{"compound": "ordered Ta1.5Nb0.5O5", "space_group": "Pmm2, orthorhombic", "system": "uniaxial strain ∥ [001]: +4.5%", "method": "r2SCAN", "hole effective mass (harmonic mean over directions) [m0]": 1.855, "strain energy Es [meV/atom]": 20.80, "axial stress under uniaxial loading (tensile positive) [GPa]": 10.85}
{"compound": "InB3Al2N6", "space_group": "Cm, monoclinic", "method": "LDA", "remark": "doubtful", "hole effective mass (harmonic mean over directions) [m0]": 1.022}
{"compound": "LaTiNO2", "space_group": "Pmma, orthorhombic", "system": "at 15 gigapascals", "method": "LDA", "hole effective mass (harmonic mean over directions) [m0]": 0.363}
{"compound": "ordered Ga0.25Al0.75As", "space_group": "Cm, monoclinic", "system": "under +4.5% shear between [001] and [010]", "method": "LDA", "hole effective mass (harmonic mean over directions) [m0]": 0.222, "strain energy Es [meV/atom]": 5.860, "tangential stress [GPa]": 1.860}
{"compound": "Mg2CdCaS4", "space_group": "Cm, monoclinic", "method": "PBEsol", "hole effective mass (harmonic mean over directions) [m0]": 1.612, "Voigt–Reuss–Hill shear modulus [GPa]": 11.39, "Young's modulus (Voigt–Reuss–Hill average) [GPa]": 31.85, "Poisson's ratio from the Hill-averaged bulk and shear moduli": 0.399, "longitudinal wave velocity of the polycrystalline aggregate [km s⁻¹]": 4.960}
{"compound": "BaSnTi2O6", "space_group": "P4/mmm, tetragonal", "method": "r2SCAN", "remark": "doubtful", "hole effective mass (harmonic mean over directions) [m0]": 1.484}
{"compound": "Pb3SnTi2O9", "space_group": "Cm, monoclinic", "system": "+1% strain along [010], no Poisson relaxation", "method": "r2SCAN+SOC", "hole effective mass (harmonic mean over directions) [m0]": 0.698, "strain energy Es [meV/atom]": 1.031, "axial stress under uniaxial loading (tensile positive) [GPa]": 2.491}
{"compound": "rutile SnO2", "space_group": "P42/mnm", "system": "-2% biaxial strain in the (001) plane", "method": "GLLB-SC", "hole effective mass (harmonic mean over directions) [m0]": 1.662}
{"compound": "Sr3Ti2SnO9", "space_group": "P4/mmm", "method": "r2SCAN", "remark": "doubtful", "hole effective mass (harmonic mean over directions) [m0]": 1.191}
{"compound": "nordenskiöldine (CaB2SnO6)", "method": "optB88-vdW", "remark": "doubtful", "hole effective mass (harmonic mean over directions) [m0]": 2.897}
{"compound": "cubic SrHfO3", "space_group": "Pm-3m, cubic", "system": "at 6 gigapascals", "method": "LDA", "remark": "doubtful", "hole effective mass (harmonic mean over directions) [m0]": 1.250}
{"compound": "ordered GaTe0.5Se0.25S0.25", "space_group": "P3m1, trigonal", "method": "PBE+D3(BJ)", "remark": "doubtful: the gap is so narrow that the bands may be inverted", "hole effective mass (harmonic mean over directions) [m0]": 0.258}
{"compound": "Co2SbAsS2", "space_group": "P21, monoclinic", "system": "(001)-plane biaxial strain: +0.8%", "method": "PBE", "hole effective mass (harmonic mean over directions) [m0]": 0.530, "strain energy Es [meV/atom]": 1.762, "average in-plane stress (tensile positive) [GPa]": 2.354}
{"compound": "CsRbTeI6", "space_group": "F-43m, cubic", "system": "uniaxial strain ∥ [001]: +4.5%", "method": "PBE", "remark": "doubtful", "hole effective mass (harmonic mean over directions) [m0]": 0.891}
{"compound": "ordered Sn0.5Ge0.25Si0.25O2", "space_group": "Pmmm, orthorhombic", "system": "uniaxial strain ∥ [100]: -1.6%", "method": "vdW-DF-C09", "hole effective mass (harmonic mean over directions) [m0]": 1.630}
{"compound": "Rb3NbO8", "space_group": "I-42m, tetragonal", "system": "(100)-plane biaxial strain: -1.5%", "method": "revTPSS", "remark": "doubtful", "hole effective mass (harmonic mean over directions) [m0]": 4.256}
{"compound": "ordered Ba0.5Sr0.5ZrO3", "space_group": "P4/mmm, tetragonal", "system": "uniaxial strain ∥ [100]: +0.8%", "method": "PBE", "remark": "doubtful", "hole effective mass (harmonic mean over directions) [m0]": 1.199}
{"compound": "ordered In0.5Al0.5Sb", "space_group": "P-4m2, tetragonal", "system": "uniaxial strain ∥ [100]: -0.5%", "method": "PBE+D3(BJ)", "hole effective mass (harmonic mean over directions) [m0]": 0.083, "strain energy Es [meV/atom]": 0.098, "axial stress under uniaxial loading (tensile positive) [GPa]": -0.334}
{"compound": "Cs2LiVS4", "space_group": "Fddd, orthorhombic", "system": "+2.4% strain along [010], no Poisson relaxation", "method": "GLLB-SC", "hole effective mass (harmonic mean over directions) [m0]": 2.741}
{"compound": "Sr2HfPbO6", "space_group": "Pmm2", "method": "PBEsol", "hole effective mass (harmonic mean over directions) [m0]": 1.378}
{"compound": "Ba2LaNbS6", "space_group": "C2/m, monoclinic", "system": "(001)-plane biaxial strain: +1.6%", "method": "PBE", "hole effective mass (harmonic mean over directions) [m0]": 1.320, "strain energy Es [meV/atom]": 2.529, "average in-plane stress (tensile positive) [GPa]": 0.960}
{"compound": "Ga2AlSb3", "space_group": "P3m1", "method": "GLLB-SC", "hole effective mass (harmonic mean over directions) [m0]": 0.086}
{"compound": "double perovskite Cs2NaInCl6", "system": "(001) plane strained biaxially by +1.6%, remaining dimensions unchanged", "method": "PBE", "remark": "doubtful", "hole effective mass (harmonic mean over directions) [m0]": 1.740}
{"compound": "quartz-type GeO2", "system": "uniaxial strain ∥ [1-100]: -0.75%", "method": "PBEsol", "remark": "doubtful", "hole effective mass (harmonic mean over directions) [m0]": 5.796}